Computed values

Within RPBE, a single Ag adatom at a close-packed step on the Mo(110) surface is found to have an energy at the step's foot relative to the terrace of -0.310 eV.

Within PBEsol, a single Rh adatom at a B step (with a triangular microfacet), with W in every second site of its edge, of Rh(111) (remark: the added element's arrangement is assumed) is found to have an energy at the step's foot relative to the terrace of -1.376 eV.

a single Ir adatom at an A step (with a square microfacet), with Ag in every second site of its edge, of Ir(111) was studied in RPBE (remark: the adatom is metastable, as it's lower once it enters or rearranges the surface; the added element's arrangement is assumed), where its energy at the step's foot relative to the terrace equals -0.917 eV.

Within r²SCAN+rVV10, an individual Rh adatom at the Cu(111) B-step with triangular microfacets (remark: the adatom is metastable, as it's lower once it enters or rearranges the surface) is found to have an energy at the step's foot relative to the terrace of -1.105 eV.